Computed values

compound & space group & case & theory & remark & result \\
\hline
MgRuNiAl & F-43m & (110) surface, 12.6 Å film & optB88-vdW & doubtful & density of states within about 0.2 eV of the Fermi level 0.644 states/eV per atom \\
(101)-oriented B2 C2 Y1 surface & I4/mcm & 12.7 Å film & HSE06 hybrid DFT & - & density of states within about 0.2 eV of the Fermi level 0.118 states/eV per atom \\
(110)-oriented Hf4 O1 surface & Fdd2 & 14.9 Å film & HISS & - & density of states within about 0.2 eV of the Fermi level 0.456 states/eV per atom \\
CrNi5 & P-62m & (10-10) surface, 11.0 Å film & HISS & - & density of states within about 0.2 eV of the Fermi level 0.128 states/eV per atom; spin polarisation near the Fermi level 2.49 %; largest spin moment on one atom 3.467 μB \\
TiTa2Ge6 & - & (001) film, about 14 Å thick ({0001} on the underlying hexagonal axes), with Nb for the outermost Ta & HSE06 hybrid DFT & - & density of states within about 0.2 eV of the Fermi level 0.540 states/eV per atom \\
(010)-oriented MnP-type iridium monosilicide surface & - & 8.1 Å film & HSE06 hybrid DFT & - & density of states within about 0.2 eV of the Fermi level 0.317 states/eV per atom \\
(100)-oriented Ce1 Fe2 P2 surface & I4/mmm & 7.6 Å film & mBEEF & - & density of states within about 0.2 eV of the Fermi level 1.128 states/eV per atom \\
NbAlC & P4/nmm & (110) surface, 4.4 Å film & DFT (PBEsol) & doubtful & density of states within about 0.2 eV of the Fermi level 0.480 states/eV per atom \\